{"formula": "In", "sg": "I4/mmm", "case": "(110) surface, 12.2 Å film", "xc": "PBE", "remark": "doubtful", "DOS within ~0.2 eV of E_F [states/eV per atom]": 0.540}